beta-SiC, S_C, charge +1, 1 unpaired electron, no free-carrier scattering, 1e20 defects/cm³ by PBEsol (partly with r2SCAN force constants) + T-matrix and Boltzmann transport (remark: the same calculation in r2SCAN missed its lab check on dopants that give free carriers; the defect's scattering is probably a little low; leaves out scattering by the defect's spin or reorientation; may not be converged in the phonon mesh) → lattice thermal conductivity κL at 300 K including only the force-constant perturbation of the defect 325 W/m-K